DFT results

rev-vdW-DF2 predicts that solid Zn2(C7H16NO)2(Et)2 (C7H16NO has SMILES CN(C)CCC(C)(C)[O-]) (P21/c molecular crystal with 2 formula units in the primitive unit cell) has a density of 1.349 g/cm3, a unit-cell length along the unique axis of 7.803 Å and a wavenumber of the lowest-lying optical phonon at the Brillouin zone center of 34 cm-1.